[r2SCAN+rVV10] Mo(110) (clean surface), surface Mo atom (bonded to H and 10 Mo; level with the adsorbate-free surface's top heavy atom; one of 2 alike) beside reacted H2O (split into OH (on Mo) and H (on Mo)), adsorbate coverage of 0.89 per nm² (remark: other products may be lower): Mo–H bond length = 2.07 Å, shortest Mo–Mo bond = 2.63 Å, longest Mo–Mo bond length = 3.17 Å